Calculated properties

## Zr at the Σ13 (431)[-111] symmetric tilt grain boundary in fcc Cu, substituting for Cu 3.1 Å from the boundary plane, one solute atom per 0.98 nm²
DFT-r2SCAN results
remark: this method missed its lab check
segregation energy from a substitutional site in bulk Cu (negative if bound): -0.78 eV